Computed values

When RuO4 adsorbed on the bare (110) facet of Ta (coverage 0.81 per nm², reacted: split into RuO (on Ta) and 3 × O (on Ta), 3 Ru-O bonds opened) is calculated with r²SCAN+rVV10, the shortest Ru_ads–Ta_surf bond distance is 2.36 Å and the shortest O_ads–Ta_surf bond distance is 2.00 Å.